Simulation summary

rev-vdW-DF2 run on CCHCH(O)CHCCC adsorbed on the Ru(101̄1) surface finished: shortest bond from adsorbate C to surface Ru = 2.02 Å, shortest bond from adsorbate O to surface Ru = 2.05 Å, longest C-C bond length within the adsorbate = 1.53 Å, C-O bond length within the adsorbate = 1.46 Å